Crystal & Symmetry & Case & Functional & Remark & Result \\
\hline
RbAuC2 & P4/mmm & (110) surface, 12.6 Å film & DFT (r2SCAN) & - & valence band maximum below the vacuum level 4.78 eV \\
Rh2PdSi2 (101) surface & No. 127 & film thickness 10.3 Å & hybrid DFT (HSE06) & - & D(E) averaged from about 0.2 eV below to about 0.2 eV above EF 0.307 states/eV per atom \\
HgZn2Se3 (010) surface & No. 9 & film thickness 6.2 Å & DFT (PBEsol) & - & valence band maximum below the vacuum level 5.52 eV \\
ordered In0.4Al0.6N & No. 160 & neutral missing nitrogen atom (site 4 of 5), 40-atom supercell & DFT (PBEsol) & doubtful & total magnetization of the cell 0.499 μ_B; maximum site-projected spin moment 0.021 μ_B \\
Hf2NbGe & No. 123 & - & DFT (r2SCAN) & - & cell volume per atom 18.8 Å³ per atom \\
BaCaIrGa & No. 160 & - & DFT (PBEsol) & - & elastic tensor component C13 10.93 GPa; elastic tensor component C33 21.36 GPa; elastic tensor component C44 4.66 GPa; Poisson's ratio (Hill) 0.357; isotropic aggregate VP 2.523 km s⁻¹; aggregate shear-wave velocity VS 1.192 km s⁻¹ \\
BaInAuGe2 & I4mm & neutral Au vacancy, 25-atom cell & DFT (r2SCAN) & - & D(E) averaged from about 0.4 eV below to about 0.4 eV above EF 0.379 states/eV per atom \\
Y2Pt3PdGa4 & No. 115 & neutral missing platinum atom (4-fold site), 30-atom supercell & DFT-LDA & - & D(E) averaged from about 0.4 eV below to about 0.4 eV above EF 0.566 states/eV per atom \\
tungsten diarsenide & No. 12 & yttrium substituting for tungsten, 1 in every 12 substituted & SG4 & - & D(E) averaged from about 0.4 eV below to about 0.4 eV above EF 0.407 states/eV per atom \\
Pt2AgTe3 & P-3m1 & neutral Te-on-Pt antisite (next to 2 Ag and 4 Te), 36-atom cell & r²SCAN-L & - & D(E) averaged from about 0.4 eV below to about 0.4 eV above EF 0.270 states/eV per atom \\
Mn2CuGe & No. 123 & neutral missing germanium atom, pure-element reservoirs, 32-atom supercell & BLYP & doubtful: it includes the strain energy of another functional's geometry & defect formation energy 1.68 eV \\
CoPTe (010) surface & No. 14 & film thickness 11.5 Å & r²SCAN+rVV10 & - & E_vac − E_CBM 4.88 eV \\
Hf2ZrPdNiCuAl3 & Pm & - & DFT (r2SCAN) & - & enthalpy of formation -0.64 eV per atom \\
Y3Fe2Ge7 & No. 10 & neutral missing germanium atom (site 2 of 4), pure-element reservoirs, 24-atom supercell & hybrid DFT (HSE06) & doubtful: it includes the strain energy of another functional's geometry & defect formation energy -0.56 eV \\
SrCoRuGe2 & No. 119 & - & PBEsol+SOC & - & D(E) averaged from about 0.2 eV below to about 0.2 eV above EF 0.518 states/eV per atom \\
H2InAsO5 & No. 2 & lead substituting for indium, 1 in every 4 substituted & DFT (PBEsol) & - & substitutional energy 2.36 eV \\
CoNi2Cu & R-3m & - & DFT (PBEsol) & - & lowest q = 0 optical phonon frequency ν_opt (minus sign if imaginary) 102.5 1/cm \\
Ge2Si & No. 1 & carbon substituting for germanium (site 2 of 8), 1 in every 16 substituted & DFT (r2SCAN) & - & substitutional energy 1.93 eV \\
ordered W0.25Mo0.75 (110) surface & No. 225 & film thickness 4.4 Å & MACE-MPA-0 (machine-learned potential) & - & surface energy 2.68 J/m^2 \\
EuIrAl4Si2 & No. 123 & lanthanum substituting for europium, 1 in every 4 substituted & DFT (r2SCAN) & - & D(E) averaged from about 0.4 eV below to about 0.4 eV above EF 0.397 states/eV per atom; spin polarisation of the electronic states near the Fermi level 38.51 %; total magnetization of the cell 20.45 μ_B; maximum site-projected spin moment 6.828 μ_B \\
SrAuP & I-4m2 & - & DFT-LDA & - & computed bandgap 0.00 eV \\
KBa3Nb4O12 & P4/mmm & neutral Ba vacancy (site 3 of 3), 40-atom cell, from the pure elements & hybrid DFT (HSE06) & doubtful: it includes the strain energy of another functional's geometry & defect formation energy 3.16 eV \\
Sr2GeAsSb (010) surface & No. 2 & film thickness 14.0 Å & r²SCAN+D3(BJ)-ATM & - & E_vac − EF 3.25 eV \\
ordered In0.6Al0.4P (010) surface & No. 12 & film thickness 7.5 Å & DFT (r2SCAN) & - & mean nearest-neighbor separation 2.477 Å; height difference between the highest and lowest nuclei in the film 5.925 Å; minimum interatomic distance 2.348 Å \\
ordered Cs0.5Rb0.5PbBi & No. 44 & - & DFT (PBEsol) & - & D(E) averaged from about 0.2 eV below to about 0.2 eV above EF 0.190 states/eV per atom; modulus of rigidity (Hill average) 8.94 GPa; Hill Young's modulus EH 21.58 GPa; Poisson's ratio (Hill) 0.207; isotropic aggregate VP 1.789 km s⁻¹; aggregate shear-wave velocity VS 1.087 km s⁻¹ \\
MoCu5 (110) surface & No. 123 & film thickness 5.4 Å & MACE-MPA-0 (machine-learned potential) & - & surface energy 1.61 J/m^2 \\
CrRh6Pd & No. 123 & - & DFT (r2SCAN) & doubtful & magnetic moment 0.02 μ_B/atom \\
ScInAl (11-20) surface & No. 187 & film thickness 11.6 Å & DFT (PBEsol) & - & E_vac − EF 4.26 eV \\
SrPtAs (11-20) surface & No. 187 & film thickness 10.6 Å & DFT (PBEsol) & - & D(E) averaged from about 0.2 eV below to about 0.2 eV above EF 0.466 states/eV per atom \\
La4SnAsS2 & No. 10 & lead substituting for arsenic, 1 in every 4 substituted & DFT (PBEsol) & - & D(E) averaged from about 0.4 eV below to about 0.4 eV above EF 0.446 states/eV per atom \\
CdO & R3m & F substituting for O (site 1 of 3), 1 in 12 & vdW-DF3-opt2 & - & computed HOMO-LUMO gap 0.000 eV \\
La2CoAg (010) surface & No. 11 & film thickness 6.7 Å & DFT (PBEsol) & - & computed bandgap 0.00 eV \\